Calculated properties

α-cristobalite SiO2(101) with 4.9 ≡Si–OH per nm² and 1.2 added HF per nm², recoil ejection of H2O from the surface, kick along the outward normal to the group H2O as a whole, which has no covalent bonds to the surface and whose H lies 0.12 Å below the highest atom, 1.63 nm² cell at 0 K by r²SCAN molecular dynamics (remark: not checked against measurements) → estimated outward translational kinetic energy of emitted H2O far from the surface, given a recoil of 0.909 eV 0.08 eV, estimated outward translational kinetic energy of emitted H2O far from the surface, given a recoil of 1.515 eV 0.67 eV
HfO2(001) (monoclinic, fluorinated, bridging F: 7.6 nm⁻²), surface Hf atom (bonded to 4 O and 2 F, and to F of the adsorbate; 0.9 Å below the adsorbate-free surface's top heavy atom) beside intact adsorbed SiF4, coverage 0.95 per nm² by r²SCAN ΔSCF on r²SCAN+rVV10 geometries (remark: its lab check passed, but had no case like this; one of several forms of this termination; the surface is metastable, as it has a lower form; at best metastable, as a reacted form is lower; less sure for a transition metal in a compound) → Hf 4f7/2 binding energy shift relative to the substrate peak 0.40 eV, initial-state contribution to the substrate-referenced hafnium 4f7/2 binding-energy shift 0.05 eV, core-hole screening contribution to the Hf 4f7/2 BE shift relative to the substrate signal 0.35 eV